Crystal, Space group, System, Method, Remark, Work function [eV]
CuInSn, -, "(101)-oriented film, about 11 Å thick ({111} on the underlying cubic axes), with Bi for the outermost In", v2-sregTM, -, 4.15
Fe4PdNi5, Pmmm, "(110) surface, 4.1 Å film", DFT (LDA), -, 4.98
Ti₂V₄W₃, P3̄m1, "(112̄0)-oriented surface, 8.7 Å film", r²SCAN+D3(BJ), -, 4.74
Ti₃Te₂, I4/mmm, "2D slab, 1 layer", HSE06+D3(BJ), doubtful, 4.17
AuSn, Pnma, "(001)-oriented surface, 11.1 Å film", TASK, -, 3.92
MgB, R3̄m, "(112̄0)-oriented surface, 4.7 Å film", WC, -, 3.85
PtNiZn₃, C2/c, "(010)-oriented surface, 13.6 Å film", DFT-r2SCAN, -, 3.79
Ni₂Cu₇, P3̄1m, "(101̄0)-oriented surface, 7.5 Å film", DFT-HSE06, -, 4.01
YScIr, P6̄2m, "(101̄0)-oriented surface, 6.1 Å film", DFT-r2SCAN, -, 3.04
Ba₂Au₃, R3̄m, "(112̄0)-oriented surface, 11.9 Å film", DFT-HSE06, -, 2.75
Ti₃RuPd₄, P4/mmm, "(110)-oriented surface, 6.7 Å film", DFT-r2SCAN, -, 4.49
SrMgAg₅, -, "(100)-oriented film, about 7 Å thick", DFT-PBEsol, -, 4.05
Co4Zn, I4/m, "(110) surface, 3.9 Å film", DFT-r2SCAN, -, 4.56
Mg₆IrPd₂, P3̄m1, "(101̄0)-oriented surface, 7.9 Å film", optB86b-vdW, -, 3.90
Ba₂PtAs₂, C2/m, "(010)-oriented surface, 6.4 Å film", DFT-r2SCAN, -, 2.96
PtBiS, P213, "(001) surface, 12.6 Å film", DFT-r2SCAN, -, 4.60
Sr₂As, I4/mmm, "(100)-oriented surface, 9.5 Å film", DFT-PBEsol, -, 2.37
NbW₄Mo, Amm2, "(010)-oriented surface, 9.5 Å film", r²SCAN+SOC, -, 4.22
ScPd₂AgGa₂, P3̄m1, "(101̄0)-oriented surface, 7.6 Å film", DFT-r2SCAN, -, 4.55
Ti₅In, Amm2, "(010)-oriented surface, 4.4 Å film", DFT (LDA), -, 3.52
MnIr₃Al₂, P3̄m1, "(101̄0)-oriented surface, 7.3 Å film", DFT-HSE06, doubtful, 4.66
Sc2CoSi2, C2/m, "(010) surface, 7.8 Å film", DFT-PBEsol, -, 4.13
PdAgSn₂, -, "(112̄0)-oriented film, about 10 Å thick", optB88-vdW, -, 4.58
BaPtPdAl₂, Cmme, "(110)-oriented surface, 8.9 Å film", r²SCAN+SOC, -, 3.25
TaIrSi, Pnma, "(001)-oriented surface, 14.5 Å film", r²SCAN+D3(BJ), -, 4.54
ZrCoGe, Pnma, "(001) surface, 10.7 Å film", SOGGA, -, 3.44
NaCuF₃ (sodium copper trifluoride), Pnma, "(001)-oriented surface, 5.4 Å film", PBEsol+U, "doubtful: the run may have ended in a false, metastable or unconverged electronic or spin state", 5.82
TaNbW₆, Imm2, "(010)-oriented surface, 6.7 Å film", DFT-HSE06, -, 4.92
ScPtSn, F-43m, "(110) surface, 11.2 Å film", PBEsol+SOC, -, 3.98
Sc₂Ag₂Al, Cmmm, "(110)-oriented surface, 8.4 Å film", vdW-DF3-opt1, -, 3.44
LaCuIn₃, I4mm, "(100)-oriented surface, 4.5 Å film", GAM, -, 3.93
V₃C, -, "(100)-oriented film, about 8 Å thick, with W for the outermost V", GAM, -, 4.60